Simulation summary

ωB97M-V//ωB97X-D3(BJ) predicts that gaseous SbCl2(OSiMe3) (name: dichloro(trimethylsiloxo)antimony) has a Sb 5p weight in the excess-electron MO of the relaxed anion of 78 %, a Cl 3p weight in the excess-electron MO of the relaxed anion of 14 %, an O 2p weight in the excess-electron MO of the relaxed anion of 4 % and an RMS orbital radius of the additional electron in the relaxed negative ion of 1.9 Å.